DFT-r2SCAN run on Na2S in P42/mnm finished: volumetric mass density = 1.58 g/cm3, energy relative to the most stable decomposition products = 106 meV per atom, cohesion energy = 2.87 eV atom⁻¹; vs measured: Na2S (Fm-3m): density 1.86 g/cm³ (printed as specific gravity), cohesive energy 204.7 kcal/mol (experimental atomization energy per formula unit)
DFT-r2SCAN run on hexagonal LiCaPb in P6̄m2 finished: volumetric mass density = 5.46 g/cm3, energy relative to the most stable decomposition products = -23 meV per atom, cohesion energy = 2.76 eV atom⁻¹, electronic density of states at the Fermi level N(EF) = 0.33 per eV per atom
r²SCAN+U run on tetragonal Na₂BaNiO₄ in I4̄2m finished: volumetric mass density = 4.39 g/cm3, energy relative to the most stable decomposition products = 100 meV per atom
r²SCAN+rVV10 run on monoclinic SrGeO₂(OH)₂ in Cc finished: volumetric mass density = 4.12 g/cm3, energy relative to the most stable decomposition products = -7 meV per atom, cohesion energy = 4.79 eV atom⁻¹
r²SCAN+rVV10 run on monoclinic TeS₂ in C2 finished: volumetric mass density = 3.86 g/cm3, cohesion energy = 2.85 eV atom⁻¹
r²SCAN+rVV10 run on tetragonal Li₄TiS₄ in P4₂/nmc finished: volumetric mass density = 1.90 g/cm3, energy relative to the most stable decomposition products = 52 meV per atom, cohesion energy = 4.13 eV atom⁻¹
r²SCAN+rVV10 run on α-CoI₂ in P3̄m1 finished: volumetric mass density = 5.67 g/cm3, cohesion energy = 2.88 eV atom⁻¹; vs measured: density 5.584 g/cm³ (α), cohesive energy 2.52 eV per atom (heats of formation)
DFT-r2SCAN run on monoclinic Ba₂CuTeO₆ in C2/m finished: volumetric mass density = 6.57 g/cm3, energy relative to the most stable decomposition products = -20 meV per atom, cohesion energy = 4.73 eV atom⁻¹
r²SCAN+U run on Cs2NiO2(O2) in C2/c finished: volumetric mass density = 4.10 g/cm3, energy relative to the most stable decomposition products = 29 meV per atom
DFT-r2SCAN run on monoclinic Ag₇ZrF₁₅ in Cm finished: volumetric mass density = 5.75 g/cm3, energy relative to the most stable decomposition products = 18 meV per atom, cohesion energy = 3.57 eV atom⁻¹
DFT-r2SCAN run on tetragonal LiTi₂Tc in P4/mmm finished: volumetric mass density = 5.18 g/cm3, cohesion energy = 4.40 eV atom⁻¹, electronic density of states at the Fermi level N(EF) = 0.876 per eV per atom
DFT-r2SCAN run on natrite (Na₂CO₃) finished: volumetric mass density = 2.61 g/cm3, energy relative to the most stable decomposition products = -234 meV per atom, cohesion energy = 4.92 eV atom⁻¹; vs measured: density 2.51 g/cm³ (323 to 373 K), cohesive energy 2809.5 kJ/mol (enthalpy of atomisation at 298.15 K)
DFT-r2SCAN run on rhombohedral Ca₂NI in R3̄m finished: volumetric mass density = 4.03 g/cm3, energy relative to the most stable decomposition products = -67 meV per atom, cohesion energy = 3.93 eV atom⁻¹
DFT-PBE run on cubic Laves phase ZrNi₂ finished: volumetric mass density = 8.19 g/cm3, energy relative to the most stable decomposition products = 51 meV per atom, cohesion energy = 5.66 eV atom⁻¹, electronic density of states at the Fermi level N(EF) = 1.10 per eV per atom
r²SCAN+U run on monoclinic Li₅Co₂MnO₈ in C2/m finished: volumetric mass density = 4.32 g/cm3, energy relative to the most stable decomposition products = 41 meV per atom
DFT-r2SCAN run on rhombohedral TlYTe₂ in R3̄m finished: volumetric mass density = 6.51 g/cm3, energy relative to the most stable decomposition products = -58 meV per atom, cohesion energy = 3.95 eV atom⁻¹; vs measured: density 6.49 g/cm³ (α-NaFeO2 type, X-ray density)
r²SCAN+U+rVV10 run on monoclinic MnTiI₅ in C2/m finished: volumetric mass density = 4.93 g/cm3, energy relative to the most stable decomposition products = 7 meV per atom
DFT-r2SCAN run on trigonal Li₄Sc₂P₃Cl in P3̄m1 finished: volumetric mass density = 2.28 g/cm3, energy relative to the most stable decomposition products = 119 meV per atom, cohesion energy = 3.87 eV atom⁻¹
DFT-r2SCAN run on CaPdSn in Pnma finished: volumetric mass density = 6.48 g/cm3, energy relative to the most stable decomposition products = -45 meV per atom, cohesion energy = 3.99 eV atom⁻¹, electronic density of states at the Fermi level N(EF) = 0.37 per eV per atom
DFT-r2SCAN run on trigonal Tl₄PbO₃ in P3m1 finished: volumetric mass density = 9.69 g/cm3, energy relative to the most stable decomposition products = 80 meV per atom
r²SCAN+rVV10 run on tetragonal BaMoO₄ finished: volumetric mass density = 5.00 g/cm3, energy relative to the most stable decomposition products = -92 meV per atom, cohesion energy = 6.06 eV atom⁻¹; vs measured: density 4.975 g/cm³ (scheelite)
r²SCAN+U run on orthorhombic Sr₂Mn₂O₅ in Pbam finished: volumetric mass density = 5.35 g/cm3, energy relative to the most stable decomposition products = -20 meV per atom
r²SCAN+rVV10 run on tetragonal Cs₂Cu₂TiSe₄ in P4₂/mcm finished: volumetric mass density = 5.20 g/cm3, energy relative to the most stable decomposition products = -61 meV per atom, cohesion energy = 3.99 eV atom⁻¹
DFT-r2SCAN run on Ag5Pb2O6 in P1 finished: volumetric mass density = 8.99 g/cm3, cohesion energy = 3.31 eV atom⁻¹
r²SCAN+rVV10 run on triclinic Pb₂PrI₇ in P1̄ finished: volumetric mass density = 5.33 g/cm3, energy relative to the most stable decomposition products = 69 meV per atom
r²SCAN+D4 run on rhombohedral MoSeS in R3̄m finished: volumetric mass density = 5.89 g/cm3, energy relative to the most stable decomposition products = 11 meV per atom
DFT-PBE run on orthorhombic Ho₃Pd₄Ge₄ in Immm finished: volumetric mass density = 9.73 g/cm3, energy relative to the most stable decomposition products = -8 meV per atom, electronic density of states at the Fermi level N(EF) = 0.64 per eV per atom
DFT-PBE run on delta-Sb₂Te finished: volumetric mass density = 6.26 g/cm3, energy relative to the most stable decomposition products = 4 meV per atom, cohesion energy = 2.67 eV atom⁻¹, electronic density of states at the Fermi level N(EF) = 0.057 per eV per atom
r²SCAN+U run on LiNiFe4O8 in C2/m finished: volumetric mass density = 4.87 g/cm3, energy relative to the most stable decomposition products = 29 meV per atom
DFT-r2SCAN run on trigonal Li₅Ir₂Ga₂ in P3̄m1 finished: volumetric mass density = 7.16 g/cm3, cohesion energy = 3.44 eV atom⁻¹
r²SCAN+rVV10 run on tetragonal Be₄BP in I4₁/amd finished: volumetric mass density = 2.25 g/cm3, energy relative to the most stable decomposition products = 36 meV per atom, cohesion energy = 4.37 eV atom⁻¹, electronic density of states at the Fermi level N(EF) = 0.01 per eV per atom
r²SCAN+rVV10 run on C2I in Pmma finished: volumetric mass density = 4.33 g/cm3, cohesion energy = 5.58 eV atom⁻¹, electronic density of states at the Fermi level N(EF) = 0.18 per eV per atom